First-principles data

VWZr2Se8, 2D sheet by DFT (LDA) => near-EF spin polarization 14.92 %, largest single-site spin moment (m_max) 0.821 μB
rhombohedral Ni2CoRu2Si10 (space group R3m), under 8 GPa by MACE-MPA-0 (machine-learned potential) => atomic volume 13.4 Å³ per atom
rhombohedral ordered Ga0.5Al0.5As0.5Sb0.5 (space group R3m) by PET-OMAD-S+D3(BJ) (machine-learned potential) => enthalpy of formation -0.17 eV/atom
cubic CuAu3 (space group Pm-3m), +0.5% (001) biaxial strain by DFT-PBE => ⟨vF⟩ 9.003 10⁵ m/s, elastic strain energy 0.309 meV atom⁻¹, mean biaxial stress (tension positive) 0.574 GPa